DFT results

At the harmonic transition-state theory on RPBE//rev-vdW-DF2 level, CH3OH* → CH3* + OH* on Mo(321) precovered with 7.2 Cl atoms/nm² (slab area 1.11 × 10⁻¹⁴ cm² per cell) (remark: any barrier to entering the layer is left out) shows a log10 of the reaction probability per collision from the gas (300 °C, if the layer doesn't block it) of -9.9.
At the harmonic transition-state theory on r²SCAN+rVV10//rev-vdW-DF2 level, the reaction Rh(MeCp)(chd)* → Rh(cyclo[CH2CHCHCHCHCH])(MeCp)* + H* on Rh(111) precovered with 10.2 H per nm² (1.57 nm² cell, chd: 1,3-cyclohexadiene) (remark: the same calculation in rev-vdW-DF2 missed its lab check on clean surfaces' barriers; any barrier to entering the layer is left out; the slab's lower magnetic state isn't used; may be too fast, as any rise to the separated fragments isn't counted) shows a log10 of the reaction probability per collision from the gas (300 °C, if the layer doesn't block it) of 0.0.